DFT (LDA) gives BaSrTi2Te6 in P-6m2 (remark: doubtful: it includes the strain energy of another functional's geometry) an energy of mixing from BaTiTe3 and SrTiTe3 in the P63/mmc structure of 1.200 meV/atom.